BLYP gives the (010) face of orthorhombic B₂FeNi (No. 31) (10.2 Å film) a vacuum work function of 4.0 eV.